According to HSE06 hybrid DFT, Pt at an interstitial site in MgZnSe₂ [P-4m2] (ordered alloy) has a shortest Pt–Se separation, defect charge +2 of 2.56 Å, a shortest Pt–Se separation, defect charge +1 of 2.31 Å and a shortest Pt–Zn separation, defect charge 0 of 2.38 Å.

According to r2SCAN+rVV10, Pt at an interstitial site in wurtzite CdSe has a shortest Pt–Se separation, defect charge +2 of 2.51 Å and a shortest Pt–Se separation, defect charge +1 of 2.38 Å.

At the HSE06 hybrid DFT level, a Pt-for-Zn substitution in MgZn₃Se₄ [P-43m] (ordered alloy) shows a shortest Pt–Se separation, defect charge +1 of 2.47 Å, a Pt off-site displacement, q = +1 of 0.01 Å, a shortest Pt–Se separation, defect charge 0 of 2.46 Å, a Pt off-site displacement, q = 0 of 0.27 Å, a shortest Pt–Se separation, defect charge -1 of 2.41 Å and a Pt off-site displacement, q = -1 of 0.76 Å.